DFT results

formula, space group, system, functional, density of states within about 0.2 eV of the Fermi level [states/eV per atom]
MgSn3S4, No. 166, -, TPSS, 0.025
HfTaTe4, -, ultrathin sheet, DFT (PBE), 0.494